Calculated properties

β-B2O3 in Cmc21 / G0W0@r2SCAN / minimum direct gap from r²SCAN-based G₀W₀ 12.36 eV / energy of the minimum direct gap above E_g in r²SCAN-based G₀W₀ 0.27 eV
CoReB (112) surface in Pnma, no spin / DFT (r2SCAN) / electron work function 5.07 eV
KB2C4N in P1 / r2SCAN+rVV10 / crystal density 1.99 g/cc / cohesion energy 6.59 eV per atom
Fe8Sb2O15 in R32 / r2SCAN+U / site magnetic moment (max.) 3.96 μ_B / μ_0M 0.00 T / energy gain of the FM state over the most stable alternative spin configuration -188 meV per magnetic atom
GaIrTaLi in F-43m / r2SCAN+rVV10 / E_form -0.64 eV per atom
NiTi(PO4)2 in C2/m, element: Li / derived from the filling of voids (a learned potential's choice of filling) / specific capacity Q at full Li insertion 88 mAh/g
RhLaSe3 in Pnma / a fit to the RPA's screening (on r2SCAN's bands) / range-separation parameter 1.31 Å⁻¹
ordered MgTe0.0625Se0.75S0.1875 in P63/mmc / DFT (r2SCAN) / net magnetic moment μ 0.00 μ_B/atom
Ca5Ga12O8H8S12Cl2 in P-3m1 / HSE06+D3 / atomic volume 17.1 Å3/atom
PtIrTi2Ge2 in P-4m2 / DFT (r2SCAN) / atomic volume 17.4 Å3/atom
TaTi2N3 in P63/mmc, interstitial H / DFT (r2SCAN) / binding energy E_b of one inserted H atom -0.96 eV / volume change on inserting one H atom 3.0 Å^3 / change in total magnetic moment of the cell on adding one H atom 0.00 μ_B
LaRu2SiC in Cmcm / DFT (r2SCAN) / elastic shear modulus 73 GPa / Young's modulus 192 GPa